Simulation summary

Calculations on a hafnium adatom on iridium (100) with r²SCAN+rVV10 yield a nearest-neighbour distance to Ir at the saddle point for the most facile hop of 2.39 Å, a Δz from the clean surface's topmost atom, at the saddle point of the hop with the lowest activation energy of 1.94 Å, a net Bader charge at the saddle point of the lowest-energy hopping path of 1.43 e and an absolute Hirshfeld spin moment of the adatom at the saddle point of the easiest hop of 0.00 μB.